Compound & Case & Functional & Remark & Result \\
\hline
amorphous In-Ga oxide (In:Ga = 3:1) & In atom (bonded to 6 O; to 5 O without the defect; 3.68 Å from the defect) at an O vacancy holding one H (charge -1; as H on metal; the missing O was bonded to 3 In and 1 Ga; nearest metals Ga at 1.7 Å, In at 1.9 Å, In at 2.4 Å, In at 2.5 Å and In at 3.6 Å) & LAK on r2SCAN geometries & such values missed their lab check, which had only other elements; a learned potential made the glass; it may ionize in a larger cell; metals trap two of the electrons, and in HSE06 such forms are almost never as stable as charge +1 & quadrupole coupling C_Q of ¹¹⁵In 278 MHz \\
amorphous In-Zn oxide (In:Zn = 5:1) & In atom (bonded to 6 O; 2.73 Å from the defect) at interstitial H (charge -1; as a hydroxyl; nearest metals In at 2.6 Å, In at 2.7 Å, In at 2.7 Å, In at 3.0 Å and In at 3.1 Å) & r2SCAN & such values missed their lab check, which had only other elements; a learned potential made the glass; it may ionize in a larger cell; metals trap two of the electrons, and in HSE06 such forms are almost never as stable as charge +1; includes a lasting rearrangement of the glass & quadrupole coupling C_Q of ¹¹⁵In -153 MHz; field-gradient asymmetry η 0.62 \\
amorphous In-Ga-Zn-O (In:Ga:Zn = 3:2:1) & In atom (bonded to 5 O at 2.04 to 2.17 Å), melt-quench model no. 8, without defects & HSE06 on r2SCAN geometries & such values missed their lab check, which had only other elements; a learned potential made the glass & quadrupole coupling C_Q of ¹¹⁵In -225 MHz \\
amorphous In-Ga-Zn-O (In:Ga:Zn = 3:1:1) & In atom (bonded to 6 O; 3.94 Å from the defect) at an O vacancy holding one H (charge -1; as H on metal; the missing O was bonded to 3 In and 1 Zn; nearest metals In at 2.0 Å, Zn at 2.2 Å, In at 2.3 Å, In at 2.3 Å and Ga at 3.0 Å) & r2SCAN & such values missed their lab check, which had only other elements; a learned potential made the glass; it may ionize in a larger cell; metals trap two of the electrons, and in HSE06 such forms are almost never as stable as charge +1; includes a lasting rearrangement of the glass & quadrupole coupling C_Q of ¹¹⁵In -157 MHz; field-gradient asymmetry η 0.59 \\